First-principles data

When Ba₂CuSn₃ (110) (Fmmm) is calculated with r²SCAN, the E_vac − EF is 3.35 eV.
When the (100) surface of Sr4Bi3 (I-43d) is calculated with PBEsol, the E_vac − EF is 2.92 eV.
When pentaniobium trisilicide (102) (I4/mcm) is calculated with PBEsol, the E_vac − EF is 4.20 eV.
When the (110) surface of Ag2ZnGa (Pmm2) is calculated with r²SCAN, the E_vac − EF is 4.44 eV.
We ran r²SCAN on Ti₂Ta₃Mo₄ (103) (I4/mmm) and found that its E_vac − EF is 3.91 eV.
We ran r²SCAN on the (211) surface of MgHf2Pt2 (P4/mbm) and found that its E_vac − EF is 3.93 eV.
We ran r²SCAN+rVV10 on PrZn (112̄0) (P6₃/mmc) and found that its E_vac − EF is 3.50 eV.
When USbAs (101) (P4/nmm) is calculated with r²SCAN+rVV10, the E_vac − EF is 4.82 eV.
We ran r²SCAN on La₃Ir₂O₁₀ (111) (C2/m) and found that its E_vac − EF is 5.24 eV.
We ran r²SCAN on HfZr₂C₂ (111̄) (C2/c) and found that its E_vac − EF is 3.37 eV.
We ran r²SCAN on WZn₃ (310) (Pm3̄m) and found that its E_vac − EF is 4.07 eV.
When the (010) surface of Fe4Rh3 (C2/m) is calculated with r²SCAN, the E_vac − EF is 4.66 eV.
We ran r²SCAN on Co₂TiSn (001) (P4/mmm) and found that its E_vac − EF is 4.98 eV.
When the (112) surface of HfZr4C5 (I4/mmm) is calculated with r²SCAN, the E_vac − EF is 3.73 eV.
We ran PBEsol on Ti₂Te (011) (Pnma) and found that its E_vac − EF is 3.54 eV.
When the (114) surface of TiW2Re (Immm) is calculated with r²SCAN, the E_vac − EF is 4.33 eV.
We ran r²SCAN on Nb₂VAlB₈ (0001) (P6/mmm) and found that its E_vac − EF is 4.78 eV.
When L12 Zr₃In (111) is calculated with r²SCAN, the E_vac − EF is 4.11 eV.
When Hf₂TlC (101̄0) (P6₃/mmc) is calculated with r²SCAN, the E_vac − EF is 3.81 eV.
When the (20-1) surface of CeCoAl (C2/m) (no spin) is calculated with r²SCAN, the E_vac − EF is 2.46 eV.
When LaSbS (001) (P4/nmm) is calculated with r²SCAN+rVV10, the E_vac − EF is 4.39 eV.
We ran r²SCAN on La₂GaN (110) (Cmcm) and found that its E_vac − EF is 2.57 eV.
We ran r²SCAN on Zr₂ZnAl₃ (123̄2) (R3̄m) and found that its E_vac − EF is 3.94 eV.
When CaNi₅B₂ (011) (Immm) (nonmagnetic calculation) is calculated with r²SCAN, the E_vac − EF is 2.70 eV.
When the (107) surface of Cu3Ag4 (I4/mmm) is calculated with r²SCAN, the E_vac − EF is 4.51 eV.
When the (01-12) surface of UHf4N5 (R-3m) is calculated with r²SCAN, the E_vac − EF is 4.17 eV.
We ran r²SCAN on ScAl₂ (131) (Cmmm) and found that its E_vac − EF is 4.10 eV.
We ran r²SCAN on the (10-10) surface of Nb3Mo3Al2 (R32) and found that its E_vac − EF is 4.11 eV.
When TaGe (011) (Immm) is calculated with r²SCAN, the E_vac − EF is 4.60 eV.
We ran r²SCAN on CaCu5-type YCu₅ (112̄0) (P6/mmm) and found that its E_vac − EF is 3.98 eV.
When Co₃Ge₅Si (010) (C2/m) is calculated with r²SCAN, the E_vac − EF is 4.59 eV.
We ran r²SCAN+rVV10 on dysprosium diselenide (001) (P4/nmm) and found that its E_vac − EF is 5.24 eV.